| Crystal | Symmetry | Case | Functional | Remark | C_Q(⁴⁷Ti) [MHz] |
|---|---|---|---|---|---|
| rutile TiO2 | P42/mnm | Pd on Ti's site, charge +1, spin 1/2, about C1 symmetry, nucleus: Ti with 6 O at 1.89 to 2.04 Å, 4.57 Å from the atom with the most spin | PBEsol on HSE06 geometries | not checked against measurements; a lower, rearranged state exists | -14.3 |